Computed values

compound; system; method; remark; result
interface-adjacent O vacancy for o-Hf0.5Zr0.5O2(100) on a-SiO2; a-SiO2 side of interface 1, d = 5.7 Å; HISS; "one site in one model; a metastable level in HSE06; includes a wider rearrangement of the stack; the same calculation in HSE06 missed its lab check"; "defect charge transition energy (+2/+1) above the valence band edge of orthorhombic Hf0.5Zr0.5O2 3.97 eV; defect charge transition energy (+1/0) above the valence band edge of orthorhombic Hf0.5Zr0.5O2 3.64 eV"
O vacancy with 2 H atoms added near the interface between orthorhombic Hf0.5Zr0.5O2(100) and amorphous Al2O3; a-Al2O3 side of interface 1, d = 0.0 Å; TASK; "one site in one model; the passivant doesn't stay bonded at the defect; a nearby site is lower; a lower state of another sort isn't counted; its depth differs with its charge; the same calculation in HSE06 missed its lab check"; defect charge transition energy (+4/+2) above the valence band edge of orthorhombic Hf0.5Zr0.5O2 1.98 eV